Crystal	Symmetry	Case	experiment	Theory	Remark	Result
Cu2VNbGe4	P4mm	neutral H in an interstitial position, 32 atoms/cell	-	TPSS	-	electronic density of states near the Fermi level (within about 0.4 eV) 0.319 states/eV per atom
Ga<sub>2</sub>Nb<sub>3</sub>Ta<sub>3</sub>N<sub>2</sub>	#8	-	-	PBEsol	-	average volume per atom 14.2 Å³ per atom
NbSe<sub>2</sub>	#187	-	a = 3.44, c = 25.24 Å (4Ha)	rVV10	-	lattice parameter a 3.509 Å; length of lattice vector c 25.53 Å
PtCuAl6	Pmmm	Cd substituting for Al (site 1 of 3), 1 in 24	-	r2SCAN	doubtful	substitution energy E<sub>sub</sub> 0.83 eV
In4GaAl3Sb8	Fmm2	-	-	r2SCAN	-	computed width of the largest electronic gap close to E<sub>F</sub> 0.682 eV; computed energy separation between the highest filled and lowest empty states 0.682 eV
Na5HCl4	R-3m	(11-20) surface, 7.8 Å film	-	PBEsol	-	ionization potential 4.89 eV
(1 1 0) BiSnIn surface	#216	5.2 Å film	-	LDA	-	vacuum work function 4.33 eV
Al<sub>5</sub>Mo	#182	Zr<sub>Mo</sub> defect, 1 in 8	-	AM05	doubtful: it includes the strain energy of another functional's geometry	substitution energy E<sub>sub</sub> 0.29 eV
Ga<sub>4</sub>B<sub>3</sub>P<sub>7</sub>	#8	neutral V<sub>P</sub> defect (site 6 of 7), 42-atom cell	-	HSE06	-	computed width of the largest electronic gap close to E<sub>F</sub> 0.559 eV; computed energy separation between the highest filled and lowest empty states 0.559 eV; net spin magnetisation per cell 1 μ_B; max. atomic spin moment m<sub>s</sub> 0.319 μ_B
Ga3Al5P5Sb3	Pmm2	-	-	r2SCAN+rVV10	-	computed width of the largest electronic gap close to E<sub>F</sub> 0.913 eV; computed energy separation between the highest filled and lowest empty states 0.913 eV
In<sub>3</sub>YLa<sub>2</sub>Se<sub>5</sub>S	#1	-	-	PBEsol	-	average volume per atom 28.8 Å³ per atom
CsGaS3	P21/c	Ge substituting for Ga, 1 in 8	-	LDA	doubtful: it includes the strain energy of another functional's geometry	substitution energy E<sub>sub</sub> 1.99 eV
(11-20) Cu<sub>5</sub>NiRu<sub>2</sub> surface	#156	3.9 Å film	-	PBEsol	-	electronic density of states near the Fermi level (within about 0.2 eV) 0.947 states/eV per atom; DOS spin polarization near E<sub>F</sub> -21.01 %; max. atomic spin moment m<sub>s</sub> 0.597 μ_B
(1 1 0) SnAuSb<sub>2</sub> surface	#122	9.0 Å film	-	HISS	-	electron affinity χ 4.62 eV
(11-20) AlZr<sub>6</sub>N surface	#148	12.6 Å film	-	PBEsol	-	computed VBM–CBM gap 0.00 eV
Sn<sub>3</sub>TiS<sub>8</sub>	#156	Cl<sub>S</sub> defect (site 7 of 8), 1 in 24	-	r2SCAN+rVV10	doubtful	computed width of the largest electronic gap close to E<sub>F</sub> 0.399 eV